According to r²SCAN with semicore states, an O atom (bonded to 2 In and 1 Ga at 1.84 to 2.13 Å) in In-Ga-Zn oxide (amorphous, 2:2:1 metal atomic ratio) (defect-free, quenched sample 4) (remark: such values missed their lab check; a learned potential made the glass) has a C_Q (e²qQ/h) of ¹⁷O of 4.02 MHz.

At the r2SCAN meta-GGA level, an O atom (bonded to 3 Ga; to 2 Ga and 1 Zn without the defect; 3.87 Å from the defect) at an O vacancy holding one H (charge +1; as H on metal; the missing O was bonded to 2 Ga and 1 Zn; nearest metals Ga at 1.9 Å, Ga at 2.0 Å, Ga at 3.2 Å, Ga at 3.3 Å and Zn at 3.5 Å) in amorphous gallium zinc oxide with an atomic Ga:Zn ratio of 5:1 (remark: such values missed their lab check; a learned potential made the glass) shows a C_Q (e²qQ/h) of ¹⁷O of 5.40 MHz and an EFG asymmetry parameter η of 0.85.

At the r2SCAN meta-GGA level, an O atom (bonded to 1 In, 1 Ga and 2 Zn; to 1 In, 1 Ga and 1 Zn without the defect; 2.52 Å from the defect) at an O vacancy holding one H (charge -1; as H on metal; the missing O was bonded to 1 In, 1 Ga and 1 Zn; nearest metals Zn at 1.6 Å, In at 2.0 Å, Ga at 2.5 Å, Zn at 3.1 Å and Zn at 3.5 Å) in amorphous InGaZnO4 generated with a cooling rate of 270 K/ps (remark: such values missed their lab check; a learned potential made the glass; it may ionize in a larger cell; metals trap two of the electrons, and in HSE06 such forms are almost never as stable as charge +1; includes a lasting rearrangement of the glass) shows a C_Q (e²qQ/h) of ¹⁷O of -2.10 MHz and an EFG asymmetry parameter η of 0.34.

According to LAK on r²SCAN geometries, an O atom (bonded to 4 In at 2.13 to 2.56 Å) in amorphous In-Ga-Zn oxide (In:Ga:Zn = 5:1:6) (defect-free, quenched sample 1) (remark: such values missed their lab check; a learned potential made the glass) has a C_Q (e²qQ/h) of ¹⁷O of 3.86 MHz.

According to HSE06 on r²SCAN geometries, an O atom (bonded to 2 Ga and 1 Zn; 2.63 Å from the defect) at an O vacancy holding one H (charge +1; as H on metal; the missing O was bonded to 2 Ga and 1 Zn; nearest metals Ga at 1.7 Å, Zn at 1.9 Å, Ga at 2.1 Å, Ga at 2.9 Å and In at 3.5 Å) in amorphous In-Ga-Zn oxide (In:Ga:Zn = 1:3:2) (remark: such values missed their lab check; a learned potential made the glass) has a C_Q (e²qQ/h) of ¹⁷O of 4.87 MHz.

At the HSE06 on r²SCAN geometries level, an O atom (neighbours In at 2.15 Å (which has 5 O), In at 2.16 Å (5 O), In at 2.30 Å (6 O), In at 2.33 Å (6 O); 1.95 Å from the defect) at an O vacancy (charge +2; the missing O was bonded to 4 In; nearest metals In at 2.0 Å, In at 2.2 Å, In at 2.3 Å, In at 3.0 Å and Ga at 3.2 Å) in amorphous indium gallium oxide with an atomic In:Ga ratio of 3:1 (remark: such values missed their lab check; a learned potential made the glass) shows a C_Q (e²qQ/h) of ¹⁷O of -2.88 MHz and an EFG asymmetry parameter η of 0.65.

At the LAK on r²SCAN geometries level, an O atom (bonded to 3 In and 1 Zn; 3.57 Å from the defect) at interstitial H (charge -1; as a hydroxyl; nearest metals In at 2.7 Å, In at 2.7 Å, In at 2.9 Å, In at 3.1 Å and Zn at 3.1 Å) in amorphous In-Zn oxide (In:Zn = 1:1) (remark: such values missed their lab check; a learned potential made the glass; it may ionize in a larger cell; metals trap two of the electrons, and in HSE06 such forms are almost never as stable as charge +1; includes a lasting rearrangement of the glass) shows a C_Q (e²qQ/h) of ¹⁷O of 1.76 MHz.

According to HSE06 on r²SCAN geometries, an O atom (neighbours In at 2.05 Å (which has 4 O), In at 2.16 Å (6 O), In at 2.38 Å (6 O), In at 2.41 Å (6 O); 1.82 Å from the defect) at an O vacancy (charge +2; the missing O was bonded to 3 In; nearest metals In at 2.2 Å, In at 2.4 Å, In at 2.6 Å, In at 3.2 Å and Zn at 3.3 Å) in amorphous indium zinc oxide with an atomic In:Zn ratio of 2:1 (remark: such values missed their lab check; a learned potential made the glass; the sign means little, as η is near 1) has a C_Q (e²qQ/h) of ¹⁷O of 2.59 MHz and an EFG asymmetry parameter η of 0.94.